First-principles data

ferroelectric LiO3Ta [R3c, rhombohedral], interstitial Ni (Ni_{i}), with the pure elements as reservoirs / DFT-HSE06 (remark: a lower state may be missing; a hybrid suits this metal reservoir poorly; not checked against measurements) / formation energy with Fermi level at valence band top (charge 0) 3.17 eV
free pair of neutral nickel and tantalum atoms, lowest electronic state found, head-on collision, by centre-of-mass energy / scalar-relativistic PBE0 (remark: not checked against measurements; lacks spin-orbit coupling, which matters here) / distance of closest approach (at 1 eV) 1.701 Å / distance of closest approach (at 3 eV) 1.618 Å / distance of closest approach (at 10 eV) 1.461 Å / distance of closest approach (at 30 eV) 1.277 Å / distance of closest approach (at 100 eV) 1.053 Å
NH3/porous graphene (one molecule, free-standing sheet, one C6 ring removed, 6 rim atoms with one H each), at the transition state for passing through / r²SCAN+rVV10 / harmonic wavenumber of the guest with the sheet held still (7th highest mode) 571 cm-1 / harmonic wavenumber of the guest with the sheet held still (8th highest mode) 444 cm-1 / harmonic wavenumber of the guest with the sheet held still (9th highest mode) 408 cm-1 / harmonic wavenumber of the guest with the sheet held still (10th highest mode) 278 cm-1 / harmonic wavenumber of the guest with the sheet held still (11th highest mode) 266 cm-1 / imaginary wavenumber along the path with the sheet held still 186 cm-1
a-HfO2 (6.7 OH/nm²), H2 adsorbed on a full inhibitor layer of butylphosphonic acid (bound by BuPO3H2 + OH* → PC4H10O3* + H2O; 3.3 per nm²), 1.19 nm² cell / r²SCAN+rVV10 (remark: one patch of a glass that a learned potential made) / shortest distance from the molecule's H to the surface's H 2.92 Å / net Bader charge of the adsorbed molecule 0.00 e
Zr on Mo's site in free-standing monolayer 2H-MoSe2 / DFT-HSE06 (remark: not checked against measurements) / formation energy when neutral (from hcp Zr and bcc Mo) -0.61 eV
wurtzite AlN, Ru substitutional on Al (Ru_{Al}), in its lowest form at each charge / DFT-HSE06 (remark: the spin is unsure; not checked against measurements) / change in formation energy at a hydrostatic volume change of -1.5% (charge -1, Fermi level at the valence band top) 127 meV / change in formation energy at a hydrostatic volume change of +1.5% (charge -1, Fermi level at the valence band top) -127 meV / change in formation energy at -2% biaxial strain in the (001) plane (charge -1, Fermi level at the valence band top) 643 meV / change in formation energy at +2% biaxial strain in the (001) plane (charge -1, Fermi level at the valence band top) -692 meV / change in formation energy at -1% strain under uniaxial stress along [100] in the most favourable orientation (charge -1, Fermi level at the valence band top) 120 meV / change in formation energy at +1% strain under uniaxial stress along [100] in the most favourable orientation (charge -1, Fermi level at the valence band top) -129 meV
N_O in amorphous Ga-Zn oxide (Ga:Zn = 1:1), at an O site originally bonded to Ga at 1.80 Å, Ga at 1.83 Å, Zn at 1.95 Å, Fermi level at the conduction band minimum, against ½N2 and ½O2 / HISS (remark: a learned potential made the glass; not checked against measurements, and a related check on crystals missed; one site in one model) / formation energy (charge +1) 6.64 eV / formation energy (charge -1) 3.62 eV
non-crystalline Si3N4 with 4.3 surface NH2 and 4.3 surface NH per square nanometer, WF6 adsorbed on a full inhibitor layer of acetic acid (bound by AcOH + NH2* → C2H3O2* + NH3; 4.3 per nm²), 1.16 nm² cell, gas at 10 Pa / transition-state theory on optB88-vdW//r²SCAN+rVV10 (remark: not checked against measurements; one patch of a glass that a learned potential made; the slab has a lower form; with estimated vibrations) / log10 of the equilibrium fractional coverage by the intact molecule, ignoring reactions (400 °C) -8.3
the reaction cyclo[C(CH2CH3)(O)CHCHCHCH]* → (EtCp)* + O* on Rh(111) / RPBE//rev-vdW-DF2 (remark: not checked against measurements) / reaction energy (each species adsorbed separately) -0.77 eV
gas-phase dissociative electron attachment e⁻ + SiMe2(NH2)2 → SiMe2(NH2) + NH2⁻ / ωB97M-V//ωB97X-D3(BJ) (remark: not checked against measurements) / thermochemical threshold energy at 0 K 4.08 eV
AsGa [F-43m, cubic], primary As recoil, bonded to 4 Ga, 144-atom cell at 0 K, kicked along [1 0.08 0.09], 55° from pointing at a bonded neighbour, on a line that passes 1.5 Å from the Ga atom 4.5 Å ahead, one trajectory after a recoil of 14.3 eV / HSE06 on r²SCAN geometries (remark: not checked against measurements) / potential energy over the perfect crystal's (at the trajectory's highest frame) 12.70 eV
bare (0001)-oriented ruthenium surface, Si atom (in C8H20N2Si; bonded to 2 N, and to 2 Ru of the surface) of reacted SiH2(NHtBu)2 (split into C8H21N2Si (on Ru) and H (on Ru)), coverage 0.63 per nm² / PBEsol ΔSCF on r²SCAN+rVV10 geometries (remark: not checked against measurements; other products may be lower) / core-level Si 2p3/2 binding-energy shift (relative to Si bonded to 2 H and 2 N in gaseous SiH2(NHtBu)2, after adding the adsorbate-free surface's work function) -0.84 eV
freestanding (001)-oriented tetragonal Hf0.5Zr0.5O2 (P42/nmc) thin film with a thickness of 6 cation layers, indexed on a 3.6 × 3.6 × 5.2 Å cell, Hf and Zr in alternate planes, 2×1 cell, bare / HSE06 on r²SCAN+rVV10 geometries (remark: this method missed its lab check; it may have no barrier to the lower form; only metastable; the k-mesh can miss a band edge) / ionisation energy (from the bulk band edge, mean of both faces) 8.94 eV
wurtzite-structure Al0.75Sc0.25N with 8.33% of its cation sites occupied by Y, stress-free, one quasi-random Al32Sc12Y4N48 cell, single domain / DFT (LDA) (remark: not checked against measurements) / elastic constant C11 290 GPa / elastic constant C12 156 GPa / elastic constant C13 135 GPa / elastic constant C33 208 GPa / elastic constant C44 94 GPa
alpha-Al2O3, W substitutional on Al (W_{Al}), charge +3 / DFT-r2SCAN / displacement of W from the lattice site 0.03 Å
oxygen vacancy (V_O) close to the interface between amorphous ZrO2 and amorphous SiO2, 2.7 Å into the amorphous ZrO2 from interface 1, at a site bonded to 3 Zr, Fermi level at the VBM of amorphous ZrO2, against O2 molecules / DFT-r2SCAN (remark: one site in one model; includes a wider rearrangement of the stack; not converged with the cell's size; a lower structure may be missing; not checked against measurements) / formation energy (charge +2) -1.83 eV